Calculated properties

According to r²SCAN+rVV10, cubic ThN (100) grown on cubic HfB12 (100) has a work of separation of 4.14 J/m², a shortest distance across of 1.55 Å and a contact potential of -2.33 eV.
At the r²SCAN+rVV10 level, rhombohedral AgScO2 (0001) grown on monoclinic Ga2O3 (100) shows a work of separation of 0.756 J/m², a shortest distance across of 2.30 Å and an interface dipole of -0.251 eV.
According to r²SCAN+rVV10, hexagonal MoSe2 (0001) grown on hexagonal WSe2 (0001), lattice match 2 has a work of separation of 0.321 J/m², a shortest distance across of 3.52 Å and an interface dipole of 0.0307 eV.
According to r²SCAN+rVV10, trigonal CaI2 (0001) grown on orthorhombic InS (010) has a work of separation of 0.191 J/m², a shortest distance across of 3.76 Å and an interface dipole of -0.285 eV.
According to r²SCAN+rVV10, trigonal MgBe2N2 (10-11) grown on cubic ZnSe (100) has a work of separation of 0.656 J/m², a shortest distance across of 2.13 Å and an interface dipole of -1.35 eV.
According to r²SCAN+rVV10, hexagonal ZnO (10-10) grown on 6H SiC (0001)B has a work of separation of 3.60 J/m², a shortest distance across of 1.66 Å and an interface dipole of -0.786 eV.
At the r²SCAN+rVV10 level, tetragonal SnF4 (001) grown on tetragonal MgF2 (100) shows a work of separation of 0.615 J/m², a shortest distance across of 1.91 Å and an interface dipole of 1.52 eV.
At the r²SCAN+rVV10 level, rhombohedral LiTaO3 (11-20) grown on tetragonal Sr4P2O (101) shows a work of separation of 1.34 J/m², a shortest distance across of 2.36 Å and an interface dipole of 1.59 eV.
According to r²SCAN+rVV10, R-3c Ni3C(01-12) on P63/mmc Li3As(0001) (remark: this method failed a lab check: work of separation) has a work of separation of 1.88 J/m².
At the r²SCAN+rVV10 level, cubic RbBr (100) grown on orthorhombic Rb2S5 (001) shows a work of separation of 0.279 J/m², a shortest distance across of 3.37 Å and an interface dipole of -0.146 eV.
At the r²SCAN+rVV10 level, cubic CaF2 (111) grown on orthorhombic Ag3PS4 (010) shows a work of separation of 0.323 J/m², a shortest distance across of 2.70 Å and an interface dipole of -0.320 eV.
At the r²SCAN+rVV10 level, cubic GaAs (110) grown on tetragonal Bi2O2Te (103) shows a work of separation of 0.651 J/m², a shortest distance across of 1.93 Å and an interface dipole of 0.440 eV.